Simulation summary

Q: What does r²SCAN give for tetragonal Cr1 Cu1 Ni2 (space group No. 123)?
A: The Cr 3d contribution to N(E_F) in states per eV per Cr atom is 0.44, the Ni 3d contribution to N(E_F) in states per eV per Ni atom is 0.70 and the Cu 3d contribution to N(E_F) in states per eV per Cu atom is 0.17.

Task: estimate the r²SCAN result for monoclinic Ag2 In4 Sr3 (space group No. 12).
Answer: Sr 4d contribution to N(E_F) in states per eV per Sr atom 0.42, Ag 4d contribution to N(E_F) in states per eV per Ag atom 0.043, In 5s contribution to N(E_F) in states per eV per In atom 0.025 and In 5p contribution to N(E_F) in states per eV per In atom 0.58

Task: estimate the r²SCAN result for Ir3Ge4 (space group C2/m).
Answer: Ir 5d contribution to N(E_F) in states per eV per Ir atom 0.44, Ge 4s contribution to N(E_F) in states per eV per Ge atom 0.039 and Ge 4p contribution to N(E_F) in states per eV per Ge atom 0.34

Task: estimate the r²SCAN result for hexagonal P1 Ru1 V1 (space group No. 189).
Answer: V 3d contribution to N(E_F) in states per eV per V atom 1.01, Ru 4d contribution to N(E_F) in states per eV per Ru atom 0.52 and P 3p contribution to N(E_F) in states per eV per P atom 0.094

Q: What does r²SCAN give for monoclinic Ba2 Ge2 Sn3 (space group No. 12)?
A: The Ba 5d contribution to N(E_F) in states per eV per Ba atom is 0.26, the Sn 5s contribution to N(E_F) in states per eV per Sn atom is 0.038, the Sn 5p contribution to N(E_F) in states per eV per Sn atom is 0.27, the Ge 4s contribution to N(E_F) in states per eV per Ge atom is 0.028 and the Ge 4p contribution to N(E_F) in states per eV per Ge atom is 0.26.

Q: What does r²SCAN give for RhAuAl2 (space group Amm2)?
A: The Rh 4d contribution to N(E_F) in states per eV per Rh atom is 0.51, the Au 5d contribution to N(E_F) in states per eV per Au atom is 0.092 and the Al 3p contribution to N(E_F) in states per eV per Al atom is 0.25.

Q: What does r²SCAN give for tetragonal Au1 Nb2 Pt1 (space group No. 139)?
A: The Nb 4d contribution to N(E_F) in states per eV per Nb atom is 0.79, the Pt 5d contribution to N(E_F) in states per eV per Pt atom is 0.39 and the Au 5d contribution to N(E_F) in states per eV per Au atom is 0.18.

Q: What does r²SCAN give for orthorhombic In3 Mg1 Rh1 Y1 (space group No. 51)?
A: The Y 4d contribution to N(E_F) in states per eV per Y atom is 0.55, the Rh 4d contribution to N(E_F) in states per eV per Rh atom is 0.28, the In 5s contribution to N(E_F) in states per eV per In atom is 0.024 and the In 5p contribution to N(E_F) in states per eV per In atom is 0.30.

Q: What does r²SCAN give for hexagonal Bi3 Co1 Zr5 (space group No. 193)?
A: The Zr 4d contribution to N(E_F) in states per eV per Zr atom is 0.80, the Co 3d contribution to N(E_F) in states per eV per Co atom is 0.78, the Bi 6s contribution to N(E_F) in states per eV per Bi atom is 0.016 and the Bi 6p contribution to N(E_F) in states per eV per Bi atom is 0.15.

Task: estimate the r²SCAN result for monoclinic Co1 Ni2 (space group No. 12).
Answer: Co 3d contribution to N(E_F) in states per eV per Co atom 0.82 and Ni 3d contribution to N(E_F) in states per eV per Ni atom 0.88

Q: What does r²SCAN give for Sc2MgZr3 (space group Cmcm)?
A: The Sc 3d contribution to N(E_F) in states per eV per Sc atom is 1.00 and the Zr 4d contribution to N(E_F) in states per eV per Zr atom is 0.87.

Task: estimate the r²SCAN result for orthorhombic N4 Ni1 Zr6 (space group No. 63).
Answer: Ni 3d contribution to N(E_F) in states per eV per Ni atom 0.63, Zr 4d contribution to N(E_F) in states per eV per Zr atom 0.56 and N 2p contribution to N(E_F) in states per eV per N atom 0.10

Task: estimate the r²SCAN result for Y2Cu4Ga3Al (space group P-4m2).
Answer: Y 4d contribution to N(E_F) in states per eV per Y atom 0.86, Cu 3d contribution to N(E_F) in states per eV per Cu atom 0.13, Ga 4s contribution to N(E_F) in states per eV per Ga atom 0.039, Ga 4p contribution to N(E_F) in states per eV per Ga atom 0.48 and Al 3p contribution to N(E_F) in states per eV per Al atom 0.34

Q: What does r²SCAN give for Ca2PdPt4Si3 (space group P-4m2)?
A: The Ca 3d contribution to N(E_F) in states per eV per Ca atom is 0.29, the Pd 4d contribution to N(E_F) in states per eV per Pd atom is 0.41, the Pt 5d contribution to N(E_F) in states per eV per Pt atom is 0.48 and the Si 3p contribution to N(E_F) in states per eV per Si atom is 0.56.

Task: estimate the r²SCAN result for cubic Ca1 Ni1 Sr3 (space group No. 221).
Answer: Sr 4d contribution to N(E_F) in states per eV per Sr atom 0.57, Ca 3d contribution to N(E_F) in states per eV per Ca atom 0.60 and Ni 3d contribution to N(E_F) in states per eV per Ni atom 0.18

Task: estimate the r²SCAN result for orthorhombic Ir1 Mg2 Sc1 (space group No. 63).
Answer: Sc 3d contribution to N(E_F) in states per eV per Sc atom 0.76 and Ir 5d contribution to N(E_F) in states per eV per Ir atom 0.25

Q: What does r²SCAN give for cubic Cr1 Fe2 Ge1 (space group No. 216)?
A: The Fe 3d contribution to N(E_F) in states per eV per Fe atom is 0.28, the Cr 3d contribution to N(E_F) in states per eV per Cr atom is 0.58, the Ge 4s contribution to N(E_F) in states per eV per Ge atom is 0.016 and the Ge 4p contribution to N(E_F) in states per eV per Ge atom is 0.095.

Task: estimate the r²SCAN result for orthorhombic Gd1 In2 Ni1 (space group No. 63).
Answer: Gd 5d contribution to N(E_F) in states per eV per Gd atom 0.58, Gd 4f contribution to N(E_F) in states per eV per Gd atom 0.030, Ni 3d contribution to N(E_F) in states per eV per Ni atom 0.30, In 5s contribution to N(E_F) in states per eV per In atom 0.038 and In 5p contribution to N(E_F) in states per eV per In atom 0.30

Task: estimate the r²SCAN result for orthorhombic Cu5 In1 Zn7 (space group No. 44).
Answer: Cu 3d contribution to N(E_F) in states per eV per Cu atom 0.043, Zn 3d contribution to N(E_F) in states per eV per Zn atom 0.004, In 5s contribution to N(E_F) in states per eV per In atom 0.091 and In 5p contribution to N(E_F) in states per eV per In atom 0.19

Task: estimate the r²SCAN result for hexagonal Pt3 Th7 (space group No. 186).
Answer: Th 6d contribution to N(E_F) in states per eV per Th atom 0.98, Th 5f contribution to N(E_F) in states per eV per Th atom 0.33 and Pt 5d contribution to N(E_F) in states per eV per Pt atom 0.14

Q: What does r²SCAN give for trigonal Ca2 In6 Rh1 (space group No. 164)?
A: The Ca 3d contribution to N(E_F) in states per eV per Ca atom is 0.40, the Rh 4d contribution to N(E_F) in states per eV per Rh atom is 0.86, the In 5s contribution to N(E_F) in states per eV per In atom is 0.085 and the In 5p contribution to N(E_F) in states per eV per In atom is 0.38.

Q: What does r²SCAN give for tetragonal B2 Fe5 Nb2 Ta1 (space group No. 127)?
A: The Ta 5d contribution to N(E_F) in states per eV per Ta atom is 0.14, the Nb 4d contribution to N(E_F) in states per eV per Nb atom is 0.28, the Fe 3d contribution to N(E_F) in states per eV per Fe atom is 0.41 and the B 2p contribution to N(E_F) in states per eV per B atom is 0.089.

Task: estimate the r²SCAN result for tetragonal Al3 Ir4 Sc1 (space group No. 123).
Answer: Sc 3d contribution to N(E_F) in states per eV per Sc atom 0.12, Ir 5d contribution to N(E_F) in states per eV per Ir atom 0.25 and Al 3p contribution to N(E_F) in states per eV per Al atom 0.055

Task: estimate the r²SCAN result for Zr2Pt9Zn (space group P4/mmm).
Answer: Zr 4d contribution to N(E_F) in states per eV per Zr atom 0.15, Pt 5d contribution to N(E_F) in states per eV per Pt atom 0.63 and Zn 3d contribution to N(E_F) in states per eV per Zn atom 0.006